{"formula": "aqueous conversion of [Ge(C6H4O2)2(OH)(H2O)]⁻ (octahedral, singlet, ligand bound by 4 phenolic O) to [Ge(C6H4O2)(C6H5O2)(OH)2]⁻ (trigonal bipyramidal, singlet, ligand bound by 3 phenolic O, protonated at phenolic O)", "case": "balanced by liquid water; ligand, in any protonation state: catecholate", "xc": "LC-ωPBE-D3(BJ)/SMD//B3LYP-D4 with no outer waters", "remark": "not checked against measurements", "Gibbs energy change under standard-state conditions at 25 °C [kJ mol⁻¹]": 7.1}
{"formula": "aqueous conversion of [Pb(CH2N5)2(H2O)3] (roughly square pyramidal, singlet, ligand bound by 2 ring N) to [Pb(CH2N5)2(H2O)2] (seesaw, singlet, ligand bound by 2 ring N)", "case": "balanced by liquid water; ligand, in any protonation state: 5-aminotetrazolate", "xc": "r2SCAN-D4/SMD//B3LYP-D4 with no outer waters", "remark": "not checked against measurements", "Gibbs energy change under standard-state conditions at 25 °C [kJ mol⁻¹]": -8.5}
{"formula": "aqueous conversion of [MoO(C3H2O4)(OH)(H2O)2] (distorted octahedral, doublet, ligand bound by 2 carboxyl O) to [MoO(C3H2O4)(OH)(H2O)] (trigonal bipyramidal, doublet, ligand bound by 2 carboxyl O)", "case": "balanced by liquid water; ligand, in any protonation state: malonate", "xc": "LC-ωPBE-D3(BJ)/SMD//B3LYP-D4 with no outer waters", "remark": "not checked against measurements", "Gibbs energy change under standard-state conditions at 25 °C [kJ mol⁻¹]": 4.5}
{"formula": "the aqueous conversion of [Fe(CH2N5)2(H2O)4] (octahedral, quintet, ligand bound by 2 ring N) to [Fe(CH2N5)(CH3N5)(OH)(H2O)2] (trigonal bipyramidal, quintet, ligand bound by 2 ring N, protonated at ring N)", "case": "balanced by liquid water; ligand, in any protonation state: 5-aminotetrazolate", "xc": "LC-ωPBE-D3(BJ)/SMD//B3LYP-D4 with no outer waters", "remark": "not checked against measurements", "Gibbs energy change under standard-state conditions at 25 °C [kJ mol⁻¹]": 6.0}